Simulation summary

triclinic C12H9N3O2S [P-1] by r2SCAN → bandgap (r2SCAN, SOC not included) 3.17 eV
thallous nitrate-II by r2SCAN → bandgap (r2SCAN, SOC not included) 3.48 eV
orthorhombic C3 Ca3 Cl2 [Cmcm] by r2SCAN → bandgap (r2SCAN, SOC not included) 1.54 eV
tetragonal Bi4 Pt4 Ti3 [I-42m] by r2SCAN → bandgap (r2SCAN, SOC not included) 0.48 eV
triclinic C8H6ClF3N2O4 [P-1] by r2SCAN → bandgap (r2SCAN, SOC not included) 3.50 eV
Zn2AsAt [I-42d] by r2SCAN → bandgap (r2SCAN, SOC not included) 1.24 eV
RbSe3S [P-1] by r2SCAN → bandgap (r2SCAN, SOC not included) 0.12 eV
Tl5Br4Cl [Immm] by r2SCAN → bandgap (r2SCAN, SOC not included) 2.40 eV